Computed values

- CsMgBi intermetallic (space group P4/nmm, no. 129): PBEsol hole effective mass m_h* harmonically averaged over directions 0.392 m0, G_Hill 11.06 GPa, VRH Young's modulus 27.34 GPa, elastic tensor component C11 42.21 GPa, elastic tensor component C12 5.85 GPa
- NbGe2Sb (space group R3m, no. 160), lattice parameters set to VGe2Sb values: PBE density of electronic states g(E) within roughly 0.2 eV on either side of the Fermi level 0.567 states/eV per atom, average band velocity magnitude at E_F 3.547 10⁵ m/s
- Ti3C2Ge (space group P63/mmc), +1.5% biaxial strain in the (0001) plane: PBEsol (remark: without LO-TO splitting) highest phonon wavenumber at q = 0 (without LO–TO splitting) 664 1/cm; vs experimental value: unstrained Ti3C2Ge (P63/mmc): highest zone-centre phonon 664 cm⁻¹ (highest Raman-active mode, A1g, Raman spectroscopy)
- CoNiAl2 intermetallic (space group P4/mmm, no. 123), at 1.5 gigapascals: PBE density of electronic states g(E) within roughly 0.2 eV on either side of the Fermi level 0.579 states/eV per atom, average band velocity magnitude at E_F 3.665 10⁵ m/s
- InGa2AlO6 (space group R3), -0.5% uniaxial strain along [1-100]: PBEsol (remark: doubtful) hole effective mass m_h* harmonically averaged over directions 1.668 m0
- tantalum niobium carbide (TaNb2C3) (space group R32, no. 155), +3% [0001] uniaxial strain, lateral dimensions fixed: PBE density of electronic states g(E) within roughly 0.2 eV on either side of the Fermi level 0.836 states/eV per atom
- AuAg2In (space group P-6m2): PBEsol+D3(BJ) density of electronic states g(E) within roughly 0.2 eV on either side of the Fermi level 0.234 states/eV per atom
- gallium nitride (GaN), input structure: wurtzite (B4): LDA theoretical lowest direct band-gap energy E_dir 1.849 eV; vs experimental value: band gap 3.3 eV (298 K)
- hexagonal La2O3 (space group P-3m1, no. 164): LDA (remark: doubtful) average electron effective mass 1.24 m0
- delta-HfN, at 6 gigapascals: SCAN theoretical band-gap energy 0.0 eV; vs experimental value: HfN (Fm-3m) at ambient pressure: band gap 0 eV (a metal, no gap)
- Ga3PNSb (space group Imm2, no. 44): PBE volume per atom 20 Å^3/atom
- niobium phosphide (NbP) (space group I41md, no. 109), at 6 gigapascals: optB88-vdW min. optical phonon freq. at Γ (imag. as negative) 181.6 1/cm